Calculations on NaCl-type indium(II) selenide (+1.5% biaxial strain parallel to (001)) with vdW-DF3-opt2 yield a frequency of the lowest Γ-point optical mode (negative values denote imaginary frequencies) of 73.38 cm⁻¹.

Calculations on Li2Ba2SbAs (P-6m2) with PET-OMat-S+D3(BJ) (machine-learned potential) yield a volume of 28.6 A^3/atom.

Calculations on ordered Si0.5Sn0.5 (P63mc) (biaxially strained by +2% in the (0001) plane, cell otherwise fixed) with DFT-LDA yield a strain-induced change in total energy of 10.23 meV per atom and an average of the two in-plane principal stresses (tension taken as positive) of 2.901 GPa.

Calculations on ordered Mg0.25Hg0.5Zn0.25Se (R3m) (+2.4% uniaxial deformation along [0001]) with GAM (remark: without LO-TO splitting) yield a highest Γ-point phonon frequency of 258 cm⁻¹.

Calculations on RbKBi2F8 (C2/m) with r2SCAN meta-GGA yield a calculated density of 5.431 g/cc, a mean nearest-neighbour (NN) spacing of 2.380 angstrom, a unit cell dimension a of 14.43 angstrom, a lattice parameter b of 4.148 angstrom, a unit-cell parameter c of 7.195 angstrom and an interaxial angle β in the conventional cell of 99.52 degrees.

With r²SCAN+rVV10, we obtain for Zr3GaC (Pm-3m) a near-Fermi-level density of states (DOS, window half-width ≈ 0.2 eV) of 0.427 states/eV per atom.

Calculations on CaPd2Sn (C2/m) with HISS yield a calculated energy band gap of 0.00 eV.

Calculations on Sn2PbGeSe2Te2 (Pm) with TM (remark: doubtful) yield a conduction-band effective mass of 0.28 m_e.